DFT results

With RPBE//r2SCAN+rVV10, we obtain for the reaction HF(g) → HF(surface, split or whole) on GaN(10-10) with 8.1 × 10¹⁴ HF cm⁻² adsorbed, terminated by one F on each top Ga and one H on each top N (lateral cell area of 0.99 nm²) (remark: not checked against measurements; a rebuilt layer, which a real surface needn't reach) a mean reaction energy (from zero up to this coverage) of -0.38 eV and a mean reaction energy (from 6.1 per nm² up to this coverage) of -0.34 eV. With r2SCAN+rVV10//rev-vdW-DF2, we obtain for SiBrI3(ads) on the mixed Mo–Si termination of tetragonal MoSi2(110) (remark: the same calculation in rev-vdW-DF2 missed its lab check on binding energies) a harmonic free energy of adsorption at 10 Pa (200 °C) of -1.66 eV, a harmonic free energy of adsorption at 10 Pa (300 °C) of -1.39 eV and a harmonic free energy of adsorption at 10 Pa (400 °C) of -1.12 eV. With HSE, we obtain for an O vacancy near the interface of HfO2 on GaAs(110) (3.2 Å into the amorphous HfO2 from interface 1, the upper (110) face of GaAs against HfO2, at a site bonded to 4 Hf) (remark: one site in one model; a lower structure may be missing; this method missed its lab check) an effective correlation energy U (charge +1) of 0.08 eV. Calculations on the complex formed by substitutional Au and substitutional Bi in silicon (charge +1, spin 3/2, about C3v symmetry, nucleus: Au with 3 Si at 2.41 Å and 1 Bi at 2.75 Å, part of the defect and with the most spin) with HSE (remark: transition-metal guests' couplings missed their lab check; the ground state is unsure; the orbital term is left out, and may be large) yield a principal ¹⁹⁷Au hyperfine value (smallest in size) of 6.07 MHz, a principal ¹⁹⁷Au hyperfine value (middle in size) of 19.8 MHz, a principal ¹⁹⁷Au hyperfine value (largest in size) of 19.8 MHz and a core-polarization part of the isotropic ¹⁹⁷Au hyperfine coupling of -3.81 MHz. Calculations on the dissociation of adsorbed IrCl3 into adsorbed IrCl2 and Cl on B-precovered Ir(111) (21.3 B atoms per nm²) (simulation cell of 1.03 nm² in the surface plane) with rev-vdW-DF2 (remark: the barrier may be too high, as the path starts above the reactants' lowest state; the saddle has no imaginary mode on a rigid slab; the surface itself rearranges; the search may have missed a lower arrangement of the layer) yield a Ir-Cl distance in the transition state (breaking bond) of 2.89 Å, a net Bader charge on the adsorbate in the transition state of -1.45 e and a zero-point correction to the forward barrier of 0.00 eV. Calculations on an ordered monolayer of the phosphonic acid C6H7O3P (R-PO(OH)2 → RPO3H* + H*, R = phenyl, H* on a surface anion) on bare (1-102) surface of α-Al2O3 (2.74 molecules per square nanometre, with 2 in the computational cell) with rev-vdW-DF2 (remark: this kind of calculation missed its lab check; such tilts were far too large; protons moved, so the layer isn't quite the equation's product) yield a mean tilt of the tails from the surface normal of 54 degrees. With HISS, we obtain for a Ga vacancy with added 3 H near the interface of Al2O3 on As-terminated In0.5Ga0.5As(001) (5.4 Å into the In0.5Ga0.5As from its upper (001) interface with Al2O3, arsenic-terminated (interface 1)) (remark: one site in one model; the defect moves or rebonds away from this site; not checked against measurements) a passivation reaction energy (negative if exothermic) exchanging atoms with H2 molecules (Fermi level at mid-gap of In0.5Ga0.5As) of -1.38 eV. Calculations on the reaction O(surface) + 1/2 S2(g) → S(surface) + 1/2 O2(g) on originally bare m-WO3(001) slab with 1.8 S atoms/nm² substituted on O sites (lateral cell area of 1.08 nm²) with r2SCAN+rVV10 (remark: not checked against measurements) yield a mean reaction energy (from zero up to this coverage) of 1.78 eV. Calculations on the band of the symmetric C-H stretch of CH2 bonded to C and N (the lower in wavenumber of 2 such; one mode per cell) at the reacting site after the step Hf(NEtMe)4 → Hf(NEtMe)3* + NEtMe* on bare p(2x2) Ge(100) slab with buckled Ge–Ge dimers (lateral cell size 1.3 nm²) with GGA-PBEsol (remark: not checked against measurements; another conformer than in r2SCAN+rVV10; the product may have lower forms) yield an infrared intensity (per cell, field normal to the surface) of 22 km/mol. Calculations on the reaction Si-N + H2S → Si-SH + H-N of one molecule with one Si-N bond in amorphous SiOCN containing 11 atomic percent hydrogen (modeled as Si40O40N18C10H14) (at one 1.72 Å bond picked for a low transition state, with the attacked Si bonded to 1 O and 3 N, and the leaving N to 1 H and 2 Si at angles of 116° and 116° to the bond, at the transition state) with r2SCAN+rVV10 (remark: the glass is a bond-switching model; the attacked bond doesn't fully break) yield a Bader charge of the attacked Si of 3.08 e, a Bader charge of the leaving N of -1.81 e, a Bader charge of the molecule's S of -0.58 e and a Bader charge of the transferred H of 0.50 e. Calculations on an ordered monolayer of the carboxylic acid C5H10O2 (R-COOH → RCOO* + ½ H2, R = butyl) on adsorbate-free Re(0001) surface (5.08 molecules per square nanometre, with 1 in the computational cell) with optB88-vdW on rev-vdW-DF2 geometries (remark: not checked against measurements; noisy by about 0.05 eV) yield a work function of the uncoated surface of 5.25 eV. With r²SCAN, we obtain for an O atom (bonded to 2 In and 1 Ga; 2.72 Å from the defect) at interstitial H (charge +1; as a hydroxyl; nearest metals Ga at 2.4 Å, In at 2.6 Å, In at 2.7 Å, In at 3.4 Å and In at 3.6 Å) in amorphous oxide of In and Ga in the atomic ratio 3:1 (remark: not checked against measurements; a learned potential made the glass; without the cell's charged background, about 0.2 eV higher per unit of positive charge; with the core hole its sign may differ) an initial-state O 1s binding-energy shift (relative to its element's mean in the defect-free film) of 0.17 eV and an initial-state O 1s binding-energy shift (relative to the same atom without the defect) of 0.12 eV.